{"compound": "HfTe5", "space_group": "No. 63", "method": "r2SCAN+rVV10", "ratio of bulk to shear moduli (K/G)": 1.97, "longitudinal sound velocity [km/s]": 2.51, "sound velocity vT (shear mode) [km/s]": 1.38, "mean sound speed [km/s]": 1.54, "θD [K]": 142, "κ_min [W/m·K]": 0.28}
{"compound": "Mg2CuZn3", "space_group": "R-3m", "method": "DFT-r2SCAN", "remark": "metallic, and in good metals electrons carry most of the heat", "ratio of bulk to shear moduli (K/G)": 1.47, "longitudinal sound velocity [km/s]": 5.40, "sound velocity vT (shear mode) [km/s]": 3.23, "mean sound speed [km/s]": 3.57, "θD [K]": 428, "κ_min [W/m·K]": 1.1}
{"compound": "CsYbTe4", "space_group": "No. 125", "method": "r2SCAN+rVV10", "remark": "metallic, and in good metals electrons carry most of the heat", "ratio of bulk to shear moduli (K/G)": 1.66, "longitudinal sound velocity [km/s]": 2.92, "sound velocity vT (shear mode) [km/s]": 1.69, "mean sound speed [km/s]": 1.87, "θD [K]": 168, "κ_min [W/m·K]": 0.32}
{"compound": "Sr3Ga3Al8", "space_group": "No. 71", "method": "DFT-r2SCAN", "remark": "metallic, and in good metals electrons carry most of the heat", "ratio of bulk to shear moduli (K/G)": 1.63, "longitudinal sound velocity [km/s]": 4.99, "sound velocity vT (shear mode) [km/s]": 2.90, "mean sound speed [km/s]": 3.21, "θD [K]": 342, "κ_min [W/m·K]": 0.77}
{"compound": "VRhIrPt", "space_group": "No. 47", "method": "DFT-r2SCAN", "remark": "metallic, and in good metals electrons carry most of the heat", "ratio of bulk to shear moduli (K/G)": 1.64, "longitudinal sound velocity [km/s]": 5.71, "sound velocity vT (shear mode) [km/s]": 3.31, "mean sound speed [km/s]": 3.67, "θD [K]": 454, "κ_min [W/m·K]": 1.2}
{"compound": "BaMgRhGa2", "space_group": "No. 123", "method": "DFT-r2SCAN", "remark": "metallic, and in good metals electrons carry most of the heat", "ratio of bulk to shear moduli (K/G)": 1.71, "longitudinal sound velocity [km/s]": 4.52, "sound velocity vT (shear mode) [km/s]": 2.59, "mean sound speed [km/s]": 2.88, "θD [K]": 299, "κ_min [W/m·K]": 0.66}
{"compound": "La2Rh2Pd4B", "space_group": "P4/mmm", "method": "DFT-r2SCAN", "remark": "metallic, and in good metals electrons carry most of the heat", "ratio of bulk to shear moduli (K/G)": 2.70, "longitudinal sound velocity [km/s]": 4.57, "sound velocity vT (shear mode) [km/s]": 2.28, "mean sound speed [km/s]": 2.55, "θD [K]": 296, "κ_min [W/m·K]": 0.77}
{"compound": "TiRh4Zn2In", "space_group": "No. 123", "method": "DFT-r2SCAN", "remark": "metallic, and in good metals electrons carry most of the heat", "ratio of bulk to shear moduli (K/G)": 2.30, "longitudinal sound velocity [km/s]": 5.51, "sound velocity vT (shear mode) [km/s]": 2.89, "mean sound speed [km/s]": 3.23, "θD [K]": 396, "κ_min [W/m·K]": 1.1}
{"compound": "Zr3IBr7", "space_group": "No. 156", "method": "r2SCAN+rVV10", "ratio of bulk to shear moduli (K/G)": 1.71, "longitudinal sound velocity [km/s]": 2.73, "sound velocity vT (shear mode) [km/s]": 1.56, "mean sound speed [km/s]": 1.74, "θD [K]": 166, "κ_min [W/m·K]": 0.34}
{"compound": "ScAgSn", "space_group": "No. 189", "method": "DFT-r2SCAN", "remark": "metallic, and in good metals electrons carry most of the heat", "ratio of bulk to shear moduli (K/G)": 2.07, "longitudinal sound velocity [km/s]": 4.50, "sound velocity vT (shear mode) [km/s]": 2.44, "mean sound speed [km/s]": 2.72, "θD [K]": 292, "κ_min [W/m·K]": 0.68}
{"compound": "Ca2BiSbO6", "space_group": "No. 146", "method": "DFT-r2SCAN", "ratio of bulk to shear moduli (K/G)": 2.31, "longitudinal sound velocity [km/s]": 5.71, "sound velocity vT (shear mode) [km/s]": 2.99, "mean sound speed [km/s]": 3.34, "θD [K]": 411, "κ_min [W/m·K]": 1.1}
{"compound": "NaCu3F7", "space_group": "No. 15", "method": "DFT-r2SCAN", "ratio of bulk to shear moduli (K/G)": 2.37, "longitudinal sound velocity [km/s]": 5.00, "sound velocity vT (shear mode) [km/s]": 2.60, "mean sound speed [km/s]": 2.91, "θD [K]": 380, "κ_min [W/m·K]": 1.1}